First-principles data

r2SCAN with HSE06 band edges run on marcasite FeTe2 [No. 58], Te-site Sb, in the growth that favours it most finished: formation energy with Fermi level at valence band top (charge 0) = 0.96 eV, formation energy with Fermi level at valence band top (charge -1) = 0.97 eV